First-principles data

## AlF$_{3}$, primary knock-on aluminum atom, α-AlF$_{3}$, 6 F neighbours, 176-atom supercell at 0 K, PKA direction [-0.28 1 -0.72 -0.28], 24° from the closest bond direction, impact parameter 0.8 Å with the F atom 1.6 Å ahead, single trajectory at E$_{PKA}$ = 74 eV
PBEsol on r²SCAN geometries results
remark: not checked against measurements
trajectory's peak potential energy above that of the defect-free crystal: 44.69 eV

## GaSb in F$\bar{4}$3m, primary knock-on gallium atom, 11.9 eV PKA bonded to 4 Sb, 144-atom supercell, 0 K, recoil along [1 1 0.17], 28° from the direction to a bonded neighbor, impact parameter 0.5 Å relative to the Ga atom 4.3 Å ahead, single trajectory
r²SCAN molecular dynamics results
potential energy increase ΔU with respect to the ideal lattice after 657.29 fs: 7.87 eV